Crystal, Space group, Case, Theory, Remark, Result
intermediate (IM) on the aqueous-phase pathway for Y–O bond breaking by HCl in the YF₂(H₂O)-OY(OH)₂(H₂O) cluster model of Y₂O₃, -, "3 further explicit waters, etchant at 1 mol/L, its parts already together, a path on which the metal first binds the new group; at this point: with the bond whole and a new group other than water on the metal", ωB97M-V/SMD//B3LYP-D4, -, Wiberg bond index of the Y–O bond to the leaving group 0.44; IAO atomic charge at the Y centre 1.36 e; IAO charge on the leaving O -0.84 e; WBI of the newly formed Y–Cl bond 0.61
Cu(111) without adsorbates, -, "one impact of a neutral 50 eV Ar atom, incidence ⊥ surface, two top-layer Cu atoms 0.71 and 1.90 Å off the incident axis, slab T = 0 K, depth from the top host atom (+ below, − above)", r2SCAN molecular dynamics, "one trajectory, not a mean", slab kinetic energy at 160.7 fs 12.93 eV
one Mo adatom on the Ti(0001) surface biaxially compressed by 1.5%, -, -, r2SCAN+rVV10, this method missed its lab check on metal adatoms; functionals disagree on its spin, E_b of the adatom relative to the free atom (negative = bound) -4.146 eV
amorphous HfO2, -, "reaction Hf-O + H2 → Hf-H + H-O of one molecule with one Hf-O bond, at one 1.91 Å bond picked for a low product, with the attacked Hf bonded to 6 O, and the leaving O to 2 Hf at an angle of 140° to the bond", rev-vdW-DF2 on r2SCAN+rVV10 geometries, "barely checked against measurements; a learned potential made the glass; other bonds change too; probably about 0.2 eV too low, to judge by coupled cluster on molecules; the search is unsure in glasses with a metal; includes the molecule's move from another atom, where it may react more easily; the attacked bond doesn't fully break", E_act with respect to the molecule's most favorable state next to the bond 0.85 eV
beta-Si3N4, P63/m, "Ge on N's site, on the N site with 3 Si neighbours at a mean 1.73 Å, net spin 1 μB at charge 0 and 0 μB at charge -1, in a metastable form at charge -1", r²SCAN, one charge is never the lowest (negative U); such values missed their lab check, emission linewidth at 0 K for hole capture by the -1 charge state 0.58 eV
the gas-phase reaction GeMe(OH)3 → GeMe(OH)2 + OH, -, -, a collision-limit estimate on ωB97M(2)//PBE0-D3(BJ), not checked against measurements, upper bound on log10(k∞/s⁻¹) at 200 °C -31.2; upper bound on log10(k∞/s⁻¹) at 300 °C -22.5; upper bound on log10(k∞/s⁻¹) at 400 °C -16.4
ordered Hf₀.₅Zr₀.₅O₂, Pc, "vacancy–fluorine defect pair (V(Zr)–F(O)), polar orthorhombic phase, Hf and Zr in alternate (001) planes, charge -1, on the O site with 2 Hf at 2.04 to 2.13 Å and 1 Zr at 2.17 Å, atom: Hf with 6 O at 2.05 to 2.24 Å and 1 F at 2.13 Å, 2.1 Å from the defect", r²SCAN, -, ground-state Bader charge of Hf 2.66 e; shift in the QTAIM atomic charge of Hf from its value in the defect-free crystal 0.00 e
gaseous Rh(acac)(chd), -, "name: (acetylacetonato)(1,3-cyclohexadiene)rhodium", binary-encounter-Bethe (BEB) theory on Hartree-Fock orbitals with an ωB97M-V threshold, not checked against measurements; Hartree-Fock's electronic state may differ from DFT's, 8 eV total electron ionisation (EI) cross-section 0.168 Å²; 10 eV total electron ionisation (EI) cross-section 0.782 Å²; 12 eV total electron ionisation (EI) cross-section 2.11 Å²; 15 eV total electron ionisation (EI) cross-section 4.91 Å²; 20 eV total electron ionisation (EI) cross-section 11.5 Å²; 30 eV total electron ionisation (EI) cross-section 21.8 Å²